Simulation summary

[r2SCAN meta-GGA] nickel germanide (Pnma), MnP-type structure, axes b < a < c, in tension along [100], other stresses relaxed: length of the most stretched Ni–Ni bond at 12.5% tensile strain = 3.075 Å, length of the most stretched Ni–Ni bond at 15% tensile strain = 3.140 Å, length of the most stretched Ni–Ni bond at 17.5% tensile strain = 3.204 Å, length of the most stretched Ni–Ni bond at 20% tensile strain = 3.267 Å, length of the most stretched Ni–Ni bond at 22.5% tensile strain = 3.329 Å, length of the most stretched Ni–Ni bond at 24% tensile strain = 3.366 Å